Crystal; Symmetry; Theory; Result
Co4Al3Sn; P4/mmm; MACE-MPA-0 (machine-learned potential); "Voigt–Reuss–Hill shear modulus 85.17 GPa; VRH-averaged elastic modulus E 220.6 GPa; elastic stiffness c11 268.1 GPa; elastic stiffness c12 134.3 GPa; elastic stiffness c13 140.7 GPa; elastic stiffness c33 247.2 GPa"
rhombohedral SrRuZnH₆; R3m, #160; PET-OMat-S+D3(BJ) (machine-learned potential); wavenumber of the lowest-lying optical phonon at the Brillouin zone centre (negative if imaginary) 107.7 cm⁻¹